Q: What does DFT (LDA) give for VRu2IrO8 (Cmm2)?
A: The density is 7.912 g/cm³, the average nearest-neighbor distance is 1.899 Å, the unit cell dimension a is 6.321 Å, the lattice parameter b is 6.379 Å, the lattice parameter c is 5.968 Å and the mean V-site bond distance (CN = 6) is 1.894 Å.

Q: What does DFT-PBEsol give for Sr$_{2}$GeReO$_{6}$ (P-3m1, No. 164) (remark: not the ground state)?
A: The density is 6.519 g/cm³, the average nearest-neighbor distance is 2.085 Å, the unit cell dimension a is 5.481 Å, the lattice parameter c is 5.190 Å and the mean Re-site bond distance (CN = 6) is 2.033 Å.

Task: estimate the DFT (LDA) result for TiTe2 (Fd-3m).
Answer: density 6.584 g/cm³, average nearest-neighbor distance 2.724 Å, unit cell dimension a 10.69 Å and mean Ti-site bond distance (CN = 6) 2.724 Å
When TiTe2 (CdI2 type, P-3m1) is measured, the density is 6.26 g/cm³ (X-ray diffraction).

Q: What does DFT-PBEsol give for the Hf-Al compound HfAl (Pmma, No. 51)?
A: The density is 9.308 g/cm³ and the average nearest-neighbor distance is 2.900 Å.
In experiments on HfAl (Bf type, Cmcm), the density is 9.07 g/cm³ (powder, X-ray density from cell).

Q: What does DFT-PBEsol give for CsRbNaScF$_{6}$ (P4/nmm, No. 129)?
A: The density is 4.059 g/cm³, the average nearest-neighbor distance is 2.251 Å, the unit cell dimension a is 6.140 Å and the lattice parameter c is 8.688 Å.

Task: estimate the DFT-PBE result for InGaSb$_{2}$N$_{4}$ (R3m, No. 160).
Answer: density 6.209 g/cm³, average nearest-neighbor distance 2.128 Å, unit cell dimension a 3.783 Å, lattice parameter c 31.33 Å and mean Sb-site bond distance (CN = 4) 2.201 Å

Task: estimate the rev-vdW-DF2 result for CoBrI (R3m, No. 160).
Answer: density 5.753 g/cm³, average nearest-neighbor distance 2.616 Å, unit cell dimension a 3.770 Å, lattice parameter c 18.69 Å and mean Co-site bond distance (CN = 6) 2.635 Å

Q: What does DFT-PBE give for chromium tantalum nitride (CrTaN$_{2}$) (P4/mmm, No. 123) (spins antiparallel between neighbouring (100) planes)?
A: The density is 10.85 g/cm³ and the average nearest-neighbor distance is 2.136 Å.

Q: What does DFT-PBE give for Co2RuPtSi8 (Pmm2)?
A: The density is 6.203 g/cm³, the average nearest-neighbor distance is 2.344 Å, the unit cell dimension a is 3.835 Å, the lattice parameter b is 5.678 Å, the lattice parameter c is 7.852 Å and the mean Pt-site bond distance (CN = 8) is 2.506 Å.

Task: estimate the DFT-PBE result for zinc hafnium zirconium oxide (Zn$_{2}$HfZrO$_{6}$) (P4/mmm, No. 123).
Answer: density 5.954 g/cm³, average nearest-neighbor distance 2.189 Å, unit cell dimension a 4.098 Å, lattice parameter c 8.244 Å and mean Zn-site bond distance (CN = 12) 2.908 Å

Task: estimate the DFT-PBE result for Zn3WS6 (Fm-3m).
Answer: density 4.440 g/cm³, average nearest-neighbor distance 2.551 Å, unit cell dimension a 9.496 Å and average distance from the Zn site to the atoms in its nearest-neighbour shell 3.167 Å

Task: estimate the DFT (r2SCAN) result for Y$_{2}$In$_{3}$BN$_{6}$ (Cm, No. 8).
Answer: density 5.865 g/cm³, average nearest-neighbor distance 2.004 Å, unit cell dimension a 12.36 Å, lattice parameter b 3.334 Å, lattice parameter c 9.044 Å and conventional unit-cell parameter β 110.3 °

Q: What does DFT (r2SCAN) give for BaSrHfZrO$_{6}$ (F-43m, No. 216) ((001) biaxial strain, ε = +1%)?
A: The density is 6.722 g/cm³, the average nearest-neighbor distance is 2.250 Å, the distance from strontium to the closest atom in its first coordination shell is 2.948 Å, the longest Sr bond length in the first coordination shell is 2.969 Å and the strain component in the direction normal to (001) is -0.473 %.

Q: What does DFT-PBEsol give for HfWNb2O8 (Cmm2)?
A: The density is 7.962 g/cm³, the average nearest-neighbor distance is 2.001 Å, the unit cell dimension a is 6.837 Å, the lattice parameter b is 6.913 Å, the lattice parameter c is 5.967 Å and the mean Nb-site bond distance (CN = 6) is 2.048 Å.

Task: estimate the PBE+D3(BJ) result for SbNbBi$_{2}$Br$_{2}$ (P-6m2, No. 187).
Answer: density 8.477 g/cm³, average nearest-neighbor distance 3.008 Å, unit cell dimension a 3.430 Å and mean Br-site bond distance (CN = 3) 2.995 Å

Task: estimate the DFT (LDA) result for the Pd-Ag-Sn compound Pd$_{3}$Ag$_{3}$Sn$_{2}$ (Pmm2, No. 25).
Answer: density 11.23 g/cm³, average nearest-neighbor distance 2.814 Å, unit cell dimension a 4.577 Å, lattice parameter b 5.771 Å, lattice parameter c 4.928 Å and mean Pd-site bond distance (CN = 12) 2.843 Å

Q: What does DFT-PBE give for 4H-SiC (P63mc symmetry prior to optimization)?
A: The density is 3.171 g/cm³, the average nearest-neighbor distance is 1.894 Å, the unit cell dimension a is 3.094 Å, the lattice parameter c is 10.13 Å and the shortest Si–X distance (X any atom) is 1.893 Å.
When it is measured, the density is 3.21 g/cm³ (4-layer polytype, ceramic, sintered, mixed 4H/6H, powder with 0.6 wt% O) and a = 3.073, c = 10.053 Å (4H, 300 K, X-ray diffraction).

Q: What does DFT-PBEsol give for BiAlO3 (I4/mcm)?
A: The density is 8.835 g/cm³, the average nearest-neighbor distance is 2.011 Å, the unit cell dimension a is 5.293 Å, the lattice parameter c is 7.620 Å and the mean Bi-site bond distance (CN = 8) is 2.545 Å.
When BiAlO3 (perovskite, R3c) is measured, the density is 8.201 g/cm³ (from unit-cell volume).

Q: What does DFT-PBEsol give for the Ga-Cu-In compound Ga$_{2}$CuIn (P4/mmm, No. 123)?
A: The density is 7.573 g/cm³, the average nearest-neighbor distance is 2.871 Å, the unit cell dimension a is 4.060 Å, the lattice parameter c is 4.227 Å and the mean Ga-site bond distance (CN = 12) is 2.911 Å.

Task: estimate the PBE+D3(BJ) result for ScB$_{3}$N$_{4}$ (Imm2, No. 44).
Answer: density 2.974 g/cm³, average nearest-neighbor distance 1.566 Å, unit cell dimension a 2.638 Å, lattice parameter b 25.79 Å, lattice parameter c 4.380 Å and mean Sc-site bond distance (CN = 3) 2.039 Å

Q: What does PBE+D3(BJ) give for mercury bismuth titanium oxide (HgBi$_{2}$TiO$_{6}$) (P4mm, No. 99)?
A: The density is 8.294 g/cm³, the average nearest-neighbor distance is 2.006 Å, the unit cell dimension a is 5.343 Å, the lattice parameter c is 5.347 Å and the mean Hg-site bond distance (CN = 5) is 2.319 Å.

Q: What does DFT (LDA) give for magnesium gallium arsenide (MgGa$_{2}$As$_{2}$) (Cmmm, No. 65)?
A: The density is 5.329 g/cm³, the average nearest-neighbor distance is 2.581 Å, the unit cell dimension a is 3.727 Å, the lattice parameter b is 19.27 Å, the lattice parameter c is 2.721 Å and the mean Mg-site bond distance (CN = 6) is 2.767 Å.

Task: estimate the DFT-PBE result for the Ta-Mn-Ni-Al compound TaMnNiAl (F-43m, No. 216).
Answer: density 9.969 g/cm³, average nearest-neighbor distance 2.591 Å, unit cell dimension a 5.984 Å and mean Ni-site bond distance (CN = 8) 2.591 Å

Q: What does DFT (r2SCAN) give for ordered Hf$_{0.5}$Ti$_{0.5}$N (P-6m2, No. 187)?
A: The density is 9.993 g/cm³, the average nearest-neighbor distance is 2.184 Å, the unit cell dimension a is 3.045 Å and the lattice parameter c is 5.262 Å.

Task: estimate the DFT-PBE result for barium silver antimonide (Ba$_{2}$AgSb) (Fm-3m, No. 225) ((110) biaxial strain, ε = -1%).
Answer: density 5.832 g/cm³, average nearest-neighbor distance 3.578 Å, distance from antimony to the closest atom in its first coordination shell 3.583 Å, longest Sb bond length in the first coordination shell 3.616 Å and strain component in the direction normal to (110) 0.674 %

Task: estimate the DFT-PBE result for tantalum niobium sulfide (TaNbS$_{5}$) (Pmn2$_{1}$, No. 31).
Answer: density 3.206 g/cm³, average nearest-neighbor distance 2.267 Å, unit cell dimension a 4.599 Å, lattice parameter b 6.734 Å, lattice parameter c 14.52 Å and average distance from the S site to the atoms in its nearest-neighbour shell 2.518 Å

Q: What does DFT (r2SCAN) give for Co2TiAl4 (Cm)?
A: The density is 4.886 g/cm³, the average nearest-neighbor distance is 2.497 Å, the unit cell dimension a is 9.162 Å, the lattice parameter b is 2.849 Å, the lattice parameter c is 7.133 Å and the conventional unit-cell parameter β is 92.54 °.

Q: What does DFT-PBEsol give for MgAs2TiS6 (R3)?
A: The density is 3.341 g/cm³, the average nearest-neighbor distance is 2.370 Å, the unit cell dimension a is 6.402 Å and the mean As-site bond distance (CN = 6) is 2.596 Å.

Task: estimate the DFT-PBEsol result for copper cadmium arsenide (CuCd$_{4}$As$_{3}$) (P-6m2, No. 187).
Answer: density 7.206 g/cm³, average nearest-neighbor distance 2.727 Å, unit cell dimension a 4.706 Å, lattice parameter c 8.866 Å and average distance from the Cd site to the atoms in its nearest-neighbour shell 2.904 Å

Task: estimate the DFT-PBE result for BaPbTi2O6 (Pmm2).
Answer: density 6.347 g/cm³, average nearest-neighbor distance 2.026 Å, unit cell dimension a 3.907 Å and lattice parameter b 7.801 Å

Q: What does DFT (r2SCAN) give for barium tin titanium oxide (Ba$_{3}$SnTi$_{2}$O$_{9}$) (P4/mmm, No. 123) (at p = 15 GPa)?
A: The density is 6.933 g/cm³, the average nearest-neighbor distance is 2.116 Å and the mean Sn-site bond distance (CN = 6) is 2.002 Å.

Q: What does DFT (r2SCAN) give for indium oxide (In$_{2}$O$_{3}$) (P-3m1, No. 164)?
A: The density is 7.430 g/cm³, the average nearest-neighbor distance is 2.160 Å, the unit cell dimension a is 3.430 Å, the lattice parameter c is 6.092 Å and the mean In-site bond distance (CN = 7) is 2.308 Å.
When In2O3 (phase not stated) is measured, the density is 7.179 g/cm³ (cubic).